reaction MoO2F2(g) + 1/3 CH3CH(CH3)OH(g) → Mo(s) + CO2(g) + 1/3 H2O(g) + 2 HF(g); r2SCAN+rVV10//rev-vdW-DF2 (remark: this method missed its lab check, putting depositions too far uphill); reaction energy without zero-point or thermal corrections 1.77 eV; ΔG_rxn (200 °C, each gas at 1 bar) 0.51 eV; ΔG_rxn (300 °C, each gas at 1 bar) 0.26 eV; ΔG_rxn (400 °C, each gas at 1 bar) 0.01 eV
reaction Rh(acac)3(g) + 15/16 Si2H6(g) → Rh(s) + 15/8 SiH3OC(CH3)(CHC(CH3)(O))(g) + 9/8 CHCOH(g) + 1.406 C2H4(g) + 9/16 CO2(g), acac: acetylacetonate; RPBE//rev-vdW-DF2 (remark: this method missed its lab check, putting depositions too far uphill); reaction energy without zero-point or thermal corrections 2.76 eV; ΔG_rxn (200 °C, each gas at 1 bar) -0.02 eV; ΔG_rxn (300 °C, each gas at 1 bar) -0.55 eV; ΔG_rxn (400 °C, each gas at 1 bar) -1.08 eV
the reaction Ni(iPr-dad)2(g) + 38 O3(g) → Ni(s) + 12 CO2(g) + 4 HCN(g) + 38 O2(g) + 14 H2O(g), iPr-dad: 1,4-diisopropyl-1,4-diazabutadiene; optB88-vdW//rev-vdW-DF2 (remark: this method missed its lab check, putting depositions too far uphill); reaction energy without zero-point or thermal corrections -123.01 eV; ΔG_rxn (200 °C, each gas at 1 bar) -143.66 eV; ΔG_rxn (300 °C, each gas at 1 bar) -147.98 eV; ΔG_rxn (400 °C, each gas at 1 bar) -152.21 eV
reaction 2 Ni(CH2CHCH2)Cp(g) + 101/14 Al(CH3)3(g) → Ni2Al3(s) + 2 Al(CH3)2Cp(g) + 31/14 AlCp(g) + 11/14 H2(g) + 88/7 CH4(g); optB88-vdW//rev-vdW-DF2 (remark: this method missed its lab check, putting depositions too far uphill); reaction energy without zero-point or thermal corrections -7.70 eV; ΔG_rxn (200 °C, each gas at 1 bar) -10.66 eV; ΔG_rxn (300 °C, each gas at 1 bar) -11.26 eV; ΔG_rxn (400 °C, each gas at 1 bar) -11.83 eV
reaction W((CH3)3CN)2(N(CH3)2)2(g) + CH3CH(CH3)OH(g) → W(s) + 2 CH3C(CH3)NH(g) + CH3C(CH3)O(g) + 2 CH3NCH2(g) + 2 CH4(g); optB88-vdW//rev-vdW-DF2 (remark: this method missed its lab check, putting depositions too far uphill); reaction energy without zero-point or thermal corrections 3.27 eV; ΔG_rxn (200 °C, each gas at 1 bar) -1.06 eV; ΔG_rxn (300 °C, each gas at 1 bar) -1.86 eV; ΔG_rxn (400 °C, each gas at 1 bar) -2.66 eV
reaction Co(CO)4(g) + SiHCl3(g) + H2(g) → CoSi(s) + 4 CO(g) + 3 HCl(g); optB88-vdW//rev-vdW-DF2 (remark: this method missed its lab check, putting depositions too far uphill); reaction energy without zero-point or thermal corrections 3.65 eV; ΔG_rxn (200 °C, each gas at 1 bar) 0.93 eV; ΔG_rxn (300 °C, each gas at 1 bar) 0.41 eV; ΔG_rxn (400 °C, each gas at 1 bar) -0.11 eV
reaction Ti(CH3CH(CH3)O)4(g) + 9/2 [AlH(CH3)2]2(g) → Al3Ti(s) + 6 AlH2(CH3)(g) + 4 CH3C(CH3)O(g) + 4 CH3CHCH2(g) + 13/2 H2(g); RPBE//rev-vdW-DF2 (remark: this method missed its lab check, putting depositions too far uphill); reaction energy without zero-point or thermal corrections 15.62 eV; ΔG_rxn (200 °C, each gas at 1 bar) 3.59 eV; ΔG_rxn (300 °C, each gas at 1 bar) 1.50 eV; ΔG_rxn (400 °C, each gas at 1 bar) -0.57 eV
the reaction TiBr4(g) + 4 SiH3CH3(g) → TiSi2(s) + 2 SiBr2(g) + 4 H2(g) + 4 CH4(g); rev-vdW-DF2 (remark: this method missed its lab check, putting depositions too far uphill); reaction energy without zero-point or thermal corrections 1.39 eV; ΔG_rxn (200 °C, each gas at 1 bar) -1.31 eV; ΔG_rxn (300 °C, each gas at 1 bar) -1.86 eV; ΔG_rxn (400 °C, each gas at 1 bar) -2.42 eV
reaction 2 Ni(dmap)2(g) + 4 SiHCl3(g) → Ni2Si(s) + 4 CH3N(CH3)CH2C(CH3)O(g) + 3 SiCl4(g) + 4 H2(g), dmap: 1-dimethylamino-2-propoxide; optB88-vdW//rev-vdW-DF2 (remark: this method missed its lab check, putting depositions too far uphill); reaction energy without zero-point or thermal corrections 0.88 eV; ΔG_rxn (200 °C, each gas at 1 bar) -3.90 eV; ΔG_rxn (300 °C, each gas at 1 bar) -4.74 eV; ΔG_rxn (400 °C, each gas at 1 bar) -5.59 eV
ZrI4(g) + 4 SiH3N(CH3)2(g) → ZrSi2(s) + 4 CH3NCH2(g) + 2 SiI2(g) + 8 H2(g); RPBE//rev-vdW-DF2 (remark: this method missed its lab check, putting depositions too far uphill); reaction energy without zero-point or thermal corrections 7.87 eV; ΔG_rxn (200 °C, each gas at 1 bar) 1.42 eV; ΔG_rxn (300 °C, each gas at 1 bar) 0.29 eV; ΔG_rxn (400 °C, each gas at 1 bar) -0.86 eV
reaction Ru(acac)3(g) + 27/10 SiH4(g) → Ru(s) + 27/10 SiH3OC(CH3)(CHC(CH3)(O))(g) + 3/10 CO2(g) + 6/5 CH4(g), acac: acetylacetonate; RPBE//rev-vdW-DF2 (remark: this method missed its lab check, putting depositions too far uphill); reaction energy without zero-point or thermal corrections -2.61 eV; ΔG_rxn (200 °C, each gas at 1 bar) -3.03 eV; ΔG_rxn (300 °C, each gas at 1 bar) -3.16 eV; ΔG_rxn (400 °C, each gas at 1 bar) -3.29 eV
the reaction Co(CH2CHCH2)(CO)3(g) + 4 SiH3Cl(g) → CoSi2(s) + 2 SiCl2(g) + 3/2 C2H2(g) + 3 CO(g) + 7 H2(g); optB88-vdW//rev-vdW-DF2 (remark: this method missed its lab check, putting depositions too far uphill); reaction energy without zero-point or thermal corrections 6.98 eV; ΔG_rxn (200 °C, each gas at 1 bar) 1.02 eV; ΔG_rxn (300 °C, each gas at 1 bar) -0.06 eV; ΔG_rxn (400 °C, each gas at 1 bar) -1.15 eV
reaction 5 Ti(CH3)2Cp2(g) + 13 SiCl4(g) + 36 H2(g) → Ti5Si3(s) + 10 cyclo[CH(SiH3)CHCHCHCH](g) + 5 C2H4(g) + 52 HCl(g); rev-vdW-DF2 (remark: this method missed its lab check, putting depositions too far uphill); reaction energy without zero-point or thermal corrections 48.65 eV; ΔG_rxn (200 °C, each gas at 1 bar) 35.24 eV; ΔG_rxn (300 °C, each gas at 1 bar) 32.54 eV; ΔG_rxn (400 °C, each gas at 1 bar) 29.89 eV
the reaction Co(tmeda)Cl2(g) + 2/3 NH3(g) → Co(s) + CH3N(CH3)CHCHN(CH3)CH3(g) + H2(g) + 1/3 N2(g) + 2 HCl(g), tmeda: tetramethylethylenediamine; r2SCAN+rVV10//rev-vdW-DF2 (remark: this method missed its lab check, putting depositions too far uphill); reaction energy without zero-point or thermal corrections 3.35 eV; ΔG_rxn (200 °C, each gas at 1 bar) 1.11 eV; ΔG_rxn (300 °C, each gas at 1 bar) 0.74 eV; ΔG_rxn (400 °C, each gas at 1 bar) 0.38 eV
reaction Sc(Me-amd)3(g) + 13/2 SiCl4(g) → ScSi(s) + 11/2 SiCl2(g) + 3 C2H2(g) + 6 HCN(g) + 15 HCl(g), Me-amd: N,N'-dimethylacetamidinate; optB88-vdW//rev-vdW-DF2 (remark: this method missed its lab check, putting depositions too far uphill); reaction energy without zero-point or thermal corrections 40.36 eV; ΔG_rxn (200 °C, each gas at 1 bar) 21.52 eV; ΔG_rxn (300 °C, each gas at 1 bar) 18.12 eV; ΔG_rxn (400 °C, each gas at 1 bar) 14.73 eV
reaction Mo((CH3)3CN)2(N(CH3)2)2(g) + 2 SiH4(g) → MoSi2(s) + 2 CH3C(CH2)CH3(g) + 2 CH3NCH2(g) + 6 H2(g) + N2(g); optB88-vdW//rev-vdW-DF2 (remark: this method missed its lab check, putting depositions too far uphill); reaction energy without zero-point or thermal corrections 2.68 eV; ΔG_rxn (200 °C, each gas at 1 bar) -3.31 eV; ΔG_rxn (300 °C, each gas at 1 bar) -4.37 eV; ΔG_rxn (400 °C, each gas at 1 bar) -5.45 eV
reaction TiF4(g) + 3/2 (CH3)3CNH2(g) → TiN(s) + CH3C(CH2)CH3(g) + 1/2 CH3C(CH3)NH(g) + 1/6 CH3CHCH2(g) + 4 HF(g); RPBE//rev-vdW-DF2 (remark: this method missed its lab check, putting depositions too far uphill); reaction energy without zero-point or thermal corrections 4.39 eV; ΔG_rxn (200 °C, each gas at 1 bar) 2.01 eV; ΔG_rxn (300 °C, each gas at 1 bar) 1.58 eV; ΔG_rxn (400 °C, each gas at 1 bar) 1.13 eV
the reaction Cu(hfac)(cod)(g) + 8/3 NH3(g) → Cu(s) + cod(g) + 3/2 C2H2(g) + 2 CO(g) + 4/3 N2(g) + 6 HF(g), cod: 1,5-cyclooctadiene, hfac: hexafluoroacetylacetonate; optB88-vdW//rev-vdW-DF2 (remark: this method missed its lab check, putting depositions too far uphill); reaction energy without zero-point or thermal corrections 4.53 eV; ΔG_rxn (200 °C, each gas at 1 bar) -2.19 eV; ΔG_rxn (300 °C, each gas at 1 bar) -3.45 eV; ΔG_rxn (400 °C, each gas at 1 bar) -4.71 eV
reaction RuH2(PF3)4(g) + AlH3(N(CH3)3)(g) → RuAl(s) + N(CH3)3(g) + 4 PF3(g) + 5/2 H2(g); rev-vdW-DF2 (remark: this method missed its lab check, putting depositions too far uphill); reaction energy without zero-point or thermal corrections 0.89 eV; ΔG_rxn (200 °C, each gas at 1 bar) -3.19 eV; ΔG_rxn (300 °C, each gas at 1 bar) -3.97 eV; ΔG_rxn (400 °C, each gas at 1 bar) -4.73 eV
reaction of 5 MoOCl4, 3 SiCl4 and 21 H2, all gaseous, to give solid Mo5Si3 plus 32 HCl and 5 H2O in the gas phase; optB88-vdW//rev-vdW-DF2 (remark: this method missed its lab check, putting depositions too far uphill); reaction energy without zero-point or thermal corrections 12.55 eV; ΔG_rxn (200 °C, each gas at 1 bar) 6.96 eV; ΔG_rxn (300 °C, each gas at 1 bar) 5.60 eV; ΔG_rxn (400 °C, each gas at 1 bar) 4.28 eV